Computed values

compound  symmetry  functional  remark  mixing energy relative to ZrO2 and SnO2 in the Pbca structure [meV per atom]
ZrSnO4  P212121  rigid-ion Morse (force field)  doubtful: the reference from which the result counts may be unsound  3.637